First-principles data

F-43m CdSe(110) on P42/mnm GeO2(110)
functional: r²SCAN+rVV10 with HSE06 band edges
barrier height for holes going from CdSe to GeO2: 2.10 eV
barrier height for electrons going from GeO2 to CdSe: -0.264 eV

YCu5(0001)/RbCaF3(110) interface
functional: r²SCAN+rVV10
remark: this method failed a lab check: work of separation
interfacial work of separation: 1.06 J m-2

NbFeSb(110)/Ge(100) interface, lattice match 2
functional: r²SCAN+rVV10
smallest cross-interface atomic separation: 2.29 Å
interface dipole Δ: -0.692 eV

Rb2PtS2(001)/La3TaO7(001) stack
functional: r²SCAN+rVV10 with HSE06 band edges
barrier height for holes going from Rb2PtS2 to La3TaO7: 2.00 eV
barrier height for electrons going from La3TaO7 to Rb2PtS2: -0.523 eV

interface between Bi(0001) and polar orthorhombic hafnia-structured ZrO2(100)
functional: r²SCAN+rVV10 with HSE06 band edges
Schottky barrier height for electrons: 1.65 eV

tetragonal GeO2(101)/La2Si2O7(001) interface
functional: r²SCAN+rVV10
interfacial work of separation: 1.74 J m-2
smallest cross-interface atomic separation: 1.83 Å
interface dipole Δ: 0.756 eV

Mo2C(101)/Ir2P(111) interface
functional: r²SCAN+rVV10
interfacial work of separation: 4.23 J m-2
smallest cross-interface atomic separation: 2.00 Å
contact potential difference Φ(Mo2C) − Φ(Ir2P): -0.606 eV

P-31m Ta2N(10-10) on Fm-3m Ni(110)
functional: r²SCAN+rVV10
interfacial work of separation: 4.29 J m-2
smallest cross-interface atomic separation: 1.90 Å
contact potential difference Φ(Ta2N) − Φ(Ni): -0.0619 eV

In(101)/Ti2GaN(0001) interface, lattice match 3
functional: r²SCAN+rVV10
interfacial work of separation: 3.05 J m-2
smallest cross-interface atomic separation: 2.82 Å
contact potential difference Φ(In) − Φ(Ti2GaN): -0.929 eV

La4Ti3O12(01-12)/monoclinic Ga2O3(100) interface
functional: r²SCAN+rVV10
interfacial work of separation: 0.988 J m-2
smallest cross-interface atomic separation: 2.02 Å
interface dipole Δ: -2.13 eV

KCl(100)/tetragonal PbTiO3(100) interface
functional: r²SCAN+rVV10
interfacial work of separation: 0.411 J m-2
smallest cross-interface atomic separation: 2.59 Å
interface dipole Δ: -0.498 eV

orthorhombic cadmium diphosphide
functional: derived from HSE06 and from an estimate of the branch point (r²SCAN+rVV10)
shifted branch point energy E_BP measured from the valence band edge: 0.667 eV

bilayer with SnSe2 on top of MgAl2S4
functional: r²SCAN+rVV10 with HSE06 band edges
remark: this method failed a lab check: barrier for holes
barrier height for holes going from MgAl2S4 to SnSe2: 0.559 eV

Si(110)/CuGaS2(103) stack, lattice match 4
functional: r²SCAN+rVV10 with HSE06 band edges
barrier height for holes going from Si to CuGaS2: 0.595 eV
barrier height for electrons going from CuGaS2 to Si: -0.473 eV

Ag2ZnSnS4(001)/Cu3VSe4(100) stack
functional: r²SCAN+rVV10 with HSE06 band edges
barrier height for holes going from Ag2ZnSnS4 to Cu3VSe4: -0.252 eV
barrier height for electrons going from Cu3VSe4 to Ag2ZnSnS4: -0.624 eV

Ga2AsP(112) [zincblende (110)]/ZrCoBi(110) interface
functional: r²SCAN+rVV10
interfacial work of separation: 1.55 J m-2
smallest cross-interface atomic separation: 2.34 Å
interface dipole Δ: 0.858 eV

PrNbO4(22-1)/AlAs(111)A interface
functional: r²SCAN+rVV10
interfacial work of separation: 1.55 J m-2
smallest cross-interface atomic separation: 1.74 Å
interface dipole Δ: -0.443 eV

Mg2Ge(111)/BaF2(111) stack
functional: r²SCAN+rVV10 with HSE06 band edges
barrier height for holes going from Mg2Ge to BaF2: 7.44 eV
barrier height for electrons going from BaF2 to Mg2Ge: -0.973 eV

Ba5Sb4(100)/DyNiSb(100) interface
functional: r²SCAN+rVV10
interfacial work of separation: 1.36 J m-2
smallest cross-interface atomic separation: 2.56 Å
interface dipole Δ: 0.375 eV

F-43m AlAs(110) on P4mm BaTiO3(110), fit 3
functional: r²SCAN+rVV10
interfacial work of separation: 1.27 J m-2
smallest cross-interface atomic separation: 1.78 Å

SrS2(001)/hexagonal MoTe2(0001) stack
functional: r²SCAN+rVV10 with HSE06 band edges
barrier height for holes going from SrS2 to MoTe2: -1.10 eV
barrier height for electrons going from MoTe2 to SrS2: 0.0668 eV

Pm-3m Ni3Ge(111) on Im-3m W(111), fit 3
functional: r²SCAN+rVV10
interfacial work of separation: 4.55 J m-2
smallest cross-interface atomic separation: 2.55 Å
contact potential difference Φ(Ni3Ge) − Φ(W): 0.636 eV

As(0001) contact to 1L ZrS2
functional: r²SCAN+rVV10 with HSE06 band edges
remark: this method failed a lab check: a barrier's change between two contacts, against spectra
Schottky barrier height for electrons: 0.277 eV
Schottky barrier height for holes: 1.71 eV

P-3m1 HfSe2(0001) on R-3m YOF(0001)
functional: r²SCAN+rVV10
interfacial work of separation: 0.347 J m-2
smallest cross-interface atomic separation: 3.31 Å
interface dipole Δ: -0.448 eV

PtF4(100)/MgNb2O6(100) interface
functional: r²SCAN+rVV10
interfacial work of separation: 0.984 J m-2
smallest cross-interface atomic separation: 2.00 Å
interface dipole Δ: 3.62 eV

YH2(111)/rhombohedral Ga2O3(0001) interface
functional: r²SCAN+rVV10
remark: this method failed a lab check: work of separation
interfacial work of separation: 1.52 J m-2

Sr2Ru3O10(100)/Cu3Sn(001) interface
functional: r²SCAN+rVV10
interfacial work of separation: 1.33 J m-2
smallest cross-interface atomic separation: 1.97 Å
contact potential difference Φ(Sr2Ru3O10) − Φ(Cu3Sn): -0.569 eV

RbCaF3(110)/cubic ZnS(110) stack
functional: r²SCAN+rVV10 with HSE06 band edges
barrier height for holes going from RbCaF3 to ZnS: -4.22 eV
barrier height for electrons going from ZnS to RbCaF3: 1.09 eV

P6/mmm LaZn5(10-10) on P21/c La2Si2O7(001)
functional: r²SCAN+rVV10 with HSE06 band edges
remark: this method failed a lab check: a barrier's change between two metals on one substrate
Schottky barrier height for electrons: 1.81 eV
Schottky barrier height for holes: 5.14 eV

BaNb4O6(001)/Cu(100) interface
functional: r²SCAN+rVV10
interfacial work of separation: 1.49 J m-2
smallest cross-interface atomic separation: 2.67 Å
contact potential difference Φ(BaNb4O6) − Φ(Cu): -1.93 eV

BaO(100)/ZnSe(100) stack, lattice match 2
functional: r²SCAN+rVV10 with HSE06 band edges
barrier height for holes going from BaO to ZnSe: -0.884 eV
barrier height for electrons going from ZnSe to BaO: 0.00107 eV

LaH2(110)/PbTe(110) interface, lattice match 2
functional: r²SCAN+rVV10
smallest cross-interface atomic separation: 2.89 Å
interface dipole Δ: -2.06 eV